Calculated properties

With DFT (LDA), we obtain for Ni3(BO3)2 [Pnnm] (remark: of the electrons alone, at long wavelengths) a refraction index of 3.17 and a birefringence magnitude of 0.321.